Relaxed structures from a DFT study of the gas-phase oxidative addition NiCl2 + CH3CH2I → Ni(C2H5)Cl2I

They can include metastable forms and fragments. Learned potentials proposed many of the starting structures.

A free molecule (2 C, 2 Cl, 5 H, 1 I and 1 Ni atoms, triplet), relaxed in ωB97X-D3(BJ):
11
pbc="F F F"
Ni 1.256 -0.012 -0.76
C -0.179 -0.306 0.609
H 0.197 0.382 1.376
H -0.045 -1.364 0.859
C -1.473 0.069 -0.043
H -1.731 -0.611 -0.866
H -2.27 -0.006 0.722
H -1.467 1.108 -0.404
Cl 0.911 -1.857 -1.731
Cl 1.417 2.199 -0.466
I 3.383 0.399 0.704

A free molecule (2 C, 2 Cl, 5 H, 1 I and 1 Ni atoms, singlet), relaxed in ωB97X-D3(BJ):
11
pbc="F F F"
Ni 0.634 0.004 1.326
C 0.167 -0.28 -0.587
H 1.024 0.134 -1.127
H 0.086 -1.367 -0.676
C -1.122 0.481 -0.734
H -1.925 0.074 -0.104
H -1 1.556 -0.547
H -1.43 0.357 -1.791
Cl -0.6 -1.518 2.048
Cl 1.541 1.861 1.027
I 2.626 -1.303 1.166

The reactants' complex (2 C, 2 Cl, 5 H, 1 I and 1 Ni atoms, triplet), relaxed in ωB97X-D3(BJ):
11
pbc="F F F"
Ni 1.306 1.806 -1.475
Cl 3.263 2.623 -1.39
Cl -0.742 1.562 -2.002
C -1.058 -0.446 1.119
H -1.217 0.599 0.819
H -0.644 -0.469 2.138
H -2.039 -0.948 1.134
C -0.158 -1.159 0.13
H -0.531 -1.101 -0.899
H 0.043 -2.204 0.398
I 1.778 -0.264 0.029
